First-principles data

Calculations on rhombohedral yttrium scandium aluminum sulfide Y2ScAlS6 (R3, No. 146) with LDA yield an electron band mass of 1.27 m_0.
With PBEsol, we obtain for monoclinic TiV3Mo2Ru2N4 (C2, No. 5) (remark: doubtful: it relaxed to a cell whose proportions differ from the given one's by over 8%) a bulk modulus K of 244 GPa.
Calculations on trigonal ordered In0.5Al0.5P0.5As0.5 (P3m1, No. 156) (under 3 GPa pressure) with PBEsol+D3 yield a calculated VBM–CBM gap of 1.31 eV.
With HSE06, we obtain for TaNb2Au6In3 (Cmmm) a cell volume per atom of 18.4 Å3/atom.